Calculated properties

CSi (space group P6_3mc, no. 186), Cl_C at the C core of the basal-plane 90° Shockley partial dislocation, 4H polytype, Burgers vector 1/3⟨1-100⟩, line along ⟨11-20⟩, glide plane (0001), core structure: glide set, with the single-period reconstruction, one defect per 12.3 Å of line / r2SCAN / dNN(Cl), bulk, q = +3 2.28 Å / Löwdin atomic charge on Cl in the bulk (q = +3) 0.12 e